Computed values

According to r²SCAN+U with the gap of HSE06, with independent particles, Cr2Sb2O11 (space group R-3m) has an optical constant k of the film at 193 nm of 1.10 and a film refractive index at 193 nm of 1.93. According to r²SCAN, with independent particles, monoclinic CrV2Te4 (space group Cm) has an optical constant k of the film at 193 nm of 1.53 and a film refractive index at 193 nm of 1.73. At the r²SCAN with the gap of HSE06, with independent particles level, rhombohedral Al4C3 shows an optical constant k of the film at 193 nm of 2.26 and a film refractive index at 193 nm of 2.94. At the r²SCAN+rVV10, with independent particles level, rhombohedral Mg3Pd4Bi (space group R-3m) shows an optical constant k of the film at 193 nm of 1.44, a film refractive index at 193 nm of 1.28 and a thickness for OD 3 at 193 nm of 77 nm.